Calculated properties

At the HISS level, an O vacancy with added 2 H near the interface of SiO2 on the polar faces of 4H-SiC (0.7 Å from interface 2 on the amorphous SiO₂ side, C-face (000-1) 4H-SiC/SiO₂ interface) (remark: one site in one model; a metastable level in HSE06; the passivant doesn't stay bonded at the defect; its depth differs with its charge; the same calculation in HSE06 missed its lab check) shows an E(+2/+1) − E_V in terms of the 4H-SiC valence band edge of 1.89 eV.